MoP (P-6m2), Y impurity, rich limits from the elemental reference phases or the onset of spontaneous vacancy formation, neglecting secondary compound phases | RPBE on r2SCAN geometries (remark: the same calculation in r2SCAN missed its lab check; this route is in doubt) | Mo-rich equilibrium activation enthalpy of diffusion via V_Mo, with its most stable site as the zero of energy 5.65 eV | activation energy for Mo-vacancy-mediated diffusion at equilibrium under P-rich conditions, referenced to the most stable site 4.40 eV
Mo<sub>3</sub>Si (Pm-3n), Cd impurity, rich limits from the elemental reference phases or the onset of spontaneous vacancy formation, neglecting secondary compound phases | RPBE on r2SCAN geometries (remark: the same calculation in r2SCAN missed its lab check; this route is in doubt) | Mo-rich equilibrium activation enthalpy of diffusion via V_Mo, with its most stable site as the zero of energy 5.65 eV | activation energy for Mo-vacancy-mediated diffusion at equilibrium under Si-rich conditions, referenced to the most stable site 3.61 eV
AlMo<sub>3</sub> (Pm-3n), Zn impurity, rich limits from the elemental reference phases or the onset of spontaneous vacancy formation, neglecting secondary compound phases | optB86b-vdW on r2SCAN geometries (remark: the same calculation in r2SCAN missed its lab check; this route is in doubt) | Mo-rich equilibrium activation enthalpy of diffusion via V_Mo, with its most stable site as the zero of energy 7.25 eV | activation energy for Mo-vacancy-mediated diffusion at equilibrium under Al-rich conditions, referenced to the most stable site 5.74 eV
MoC (P-6m2), Pt impurity, rich limits from the elemental reference phases or the onset of spontaneous vacancy formation, neglecting secondary compound phases | RPBE on r2SCAN geometries (remark: the same calculation in r2SCAN missed its lab check) | Mo-rich equilibrium activation enthalpy of diffusion via V_Mo, with its most stable site as the zero of energy 8.11 eV | activation energy for Mo-vacancy-mediated diffusion at equilibrium under C-rich conditions, referenced to the most stable site 7.74 eV